K₂NiSb₂ (Cmcm)
functional: GGA-PBE
net magnetic moment μ: 0.00 μB per atom

B₂Fe₂Th (I4/mmm)
functional: r2SCAN meta-GGA
net magnetic moment μ: 0.00 μB per atom

AuGeSc (P6₃mc)
functional: GGA-PBE
net magnetic moment μ: 0.00 μB per atom

As₃CdCsMn₃ (P222₁)
functional: r2SCAN meta-GGA
net magnetic moment μ: 0.00 μB per atom

Sr4Co3RhO12 (P1)
functional: r²SCAN+U
remark: the magnetic order is undecided
net magnetic moment μ: 0.40 μB per atom

Na2CdS2 (P-1)
functional: r2SCAN meta-GGA
net magnetic moment μ: 0.00 μB per atom

CuFeO₅P (Pnma)
functional: r²SCANh
net magnetic moment μ: 0.00 μB per atom

NbNiTe₆Zr₂ (P6₃22)
functional: DFT-LDA
net magnetic moment μ: 0.00 μB per atom